Simulation summary

a single Mo adatom at an A step (with a square microfacet) of Zr(0001) by PBEsol (remark: the same calculation in r2SCAN+rVV10 missed its lab check on barriers) -> hopping barrier along the step's foot 0.818 eV, barrier for descending the step by a hop, from its upper edge 0.073 eV, barrier for descending the step by exchange, from its upper edge 0.073 eV